Simulation summary

RhTc3 (P6_3/mmc) by DFT-r2SCAN → volume 14.0 Å^3/atom
Zr3Cu5 (P21) by DFT-r2SCAN → volume 15.8 Å^3/atom
FePd2 (Cmcm), no spin by DFT-r2SCAN → D_calc 11.09 g/cm^3, E_coh 3.75 eV/atom, DOS at the Fermi level 2.545 per eV per atom
O5RuTi2 (Pmn2_1) by r²SCAN+U → net spin moment 0.00 μB per atom
NiTe2V (Pmna) by r²SCAN+rVV10 → net spin moment 0.00 μB per atom
S6Te2 (P2_1/c) by r²SCAN+rVV10 → shear modulus G 6 GPa, elastic modulus 14 GPa
CrScSi (P4/nmm) by DFT-r2SCAN → shear modulus G 65 GPa, elastic modulus 159 GPa
AlHfBO5 (P4/nmm) by DFT-r2SCAN → net spin moment 0.00 μB per atom
Ce2Co3N2P2 (Cmcm) by r²SCAN+rVV10 (remark: the magnetic order is undecided) → net spin moment 0.40 μB per atom
AsInMn (P4/nmm) by r²SCAN with spin-orbit coupling in second variation → μ_orb of the most magnetic atom (r2SCAN) 0.014 μB
CuZrSbO5 (P21/c) by r²SCAN+rVV10 → calculated band gap 1.55 eV
As2In4S3 (P1) by r²SCAN+rVV10 → net spin moment 0.00 μB per atom